Calculated properties

Compound; System; Method; Remark; Transition level above valence band of InP (+3/+1) [eV]; Transition level above valence band of InP (+1/-1) [eV]
vacancy on the P site near the interface of Al2O3 and In-terminated InP (001); 4.9 Å into the InP from interface 2, the lower cation-terminated (001) face of InP against Al2O3, at a site bonded to 4 In; HISS; "one site in one model; the same calculation in HSE06 missed its lab check"; 0.50; 1.31